Computed values

Hf2TiN3 (hafnium titanium nitride) (P-3m1); GGA-PBEsol; crystallographic density D_x: 11.51 g cm⁻³; ⟨d_NN⟩: 2.194 Å; unit cell dimension a: 3.130 Å; cell parameter along the c axis: 7.597 Å; average distance from the N site to its 6 nearest neighbors: 2.207 Å
B2 cobalt aluminide (Pm-3m), -1.5% biaxial strain parallel to (001); GGA-PBEsol; crystallographic density D_x: 6.443 g cm⁻³; ⟨d_NN⟩: 2.432 Å; minimum first-shell distance around Co: 2.432 Å; maximum first-shell bond length around cobalt: 2.432 Å; strain component in the direction normal to (001): 1.495 %; vs measured: unstrained CoAl (Pm-3m): density 6.1 g/cm³
Nb2Zr2CN (P4mm); GGA-PBEsol; crystallographic density D_x: 7.393 g cm⁻³; ⟨d_NN⟩: 2.202 Å; unit cell dimension a: 3.121 Å; cell parameter along the c axis: 9.093 Å; mean radius of the first coordination shell around the zirconium site: 2.264 Å
A15 V3Au; r²SCAN; crystallographic density D_x: 10.25 g cm⁻³; ⟨d_NN⟩: 2.491 Å; unit cell dimension a: 4.840 Å; average distance from the V site to its 14 nearest neighbors: 2.812 Å; vs measured: a = 4.88 Å (A15)
Mo3Ag intermetallic (Pm-3m); GGA-PBEsol; crystallographic density D_x: 10.69 g cm⁻³; ⟨d_NN⟩: 2.791 Å; unit cell dimension a: 3.947 Å; average distance from the Ag site to its 12 nearest neighbors: 2.791 Å
Li8SeS3 (Pm-3m); GGA-PBEsol; crystallographic density D_x: 2.038 g cm⁻³; ⟨d_NN⟩: 2.471 Å; unit cell dimension a: 5.728 Å; mean nearest-neighbour (NN) distance of sulfur for a coordination number of 8: 2.466 Å; mean nearest-neighbour (NN) distance of selenium for a coordination number of 8: 2.523 Å
zinc-blende CdTe (F-43m), +1.5% biaxial strain in the (001) plane; GGA-PBEsol; crystallographic density D_x: 5.771 g cm⁻³; ⟨d_NN⟩: 2.821 Å; minimum first-shell distance around Te: 2.821 Å; maximum first-shell bond length around tellurium: 2.821 Å; strain component in the direction normal to (001): -2.057 %; vs measured: unstrained CdTe (F-43m): density 5.86 g/cm³ (300 K)
CdSnS2 (cadmium tin sulfide) (P-6m2); GGA-PBEsol; crystallographic density D_x: 4.736 g cm⁻³; ⟨d_NN⟩: 2.676 Å; unit cell dimension a: 4.635 Å; cell parameter along the c axis: 5.564 Å; average distance from the Sn site to its 4 nearest neighbors: 2.702 Å
3C-silicon carbide, -1% strain applied along the [110] axis; GGA-PBEsol; crystallographic density D_x: 3.244 g cm⁻³; ⟨d_NN⟩: 1.879 Å; minimum first-shell distance around C: 1.879 Å; maximum first-shell bond length around carbon: 1.885 Å; avg. transverse strain ε_T: 0.155 %; vs measured: unstrained SiC (β, F-43m): density 3.22 g/cm³ (X-ray density)
PtRh (R-3m); r²SCAN; crystallographic density D_x: 16.99 g cm⁻³; ⟨d_NN⟩: 2.735 Å; unit cell dimension a: 2.748 Å; cell parameter along the c axis: 13.37 Å; average distance from the Rh site to its 12 nearest neighbors: 2.741 Å
body-centered cubic vanadium, +1% strain applied along the [001] axis; GGA-PBEsol; crystallographic density D_x: 6.510 g cm⁻³; ⟨d_NN⟩: 2.565 Å; minimum first-shell distance around V: 2.565 Å; maximum first-shell bond length around vanadium: 2.565 Å; avg. transverse strain ε_T: -0.358 %; vs measured: unstrained V (Im-3m): density 6.1 g/cm³ (293 K)
cubic barium fluoride (Fm-3m); GGA-PBEsol; crystallographic density D_x: 5.053 g cm⁻³; ⟨d_NN⟩: 2.655 Å; unit cell dimension a: 6.131 Å; average distance from the Ba site to its 8 nearest neighbors: 2.655 Å; vs measured: density 4.89 g/cm³ (printed as specific gravity), a = 6.2 Å (fluorite type)